Calculated properties

vdW-DF predicts that In3GaP2As2 (No. 156) has a formation energy from the elements of -0.3 eV/atom.
r2SCAN+D3(BJ) predicts that MgZnSe2 (No. 33) (remark: doubtful: it includes the strain energy of another functional's geometry) has a formation energy from the elements of -1.1 eV/atom.
optB88-vdW predicts that Mg2CdHgZnTe5 (Cm) (remark: doubtful: it includes the strain energy of another functional's geometry) has a formation energy from the elements of -0.5 eV/atom.
LDA gives Ba4Si3O10 (No. 139) (remark: doubtful: it includes the strain energy of another functional's geometry) a formation energy from the elements of -3.1 eV/atom.